Calculated properties

VNiSi (Pnma) by r²SCAN → ρ 6.25 g/cm³, formation energy with respect to competing phases -54 meV per atom, E_coh per atom 5.27 eV atom⁻¹, density of states at the Fermi level 0.22 per eV per atom
Ca15Ti15Ru2O48 (P1), (010) surface by r²SCAN (remark: may be polar) → γ_surf 1.17 J m⁻²
Y2AgGaO5 (P31m), (10-10) surface by r²SCAN → E_vac − E_VBM 4.82 eV
ZnB4N4 (P31m), without spin polarization by r²SCAN → V/N 12.4 Å³/atom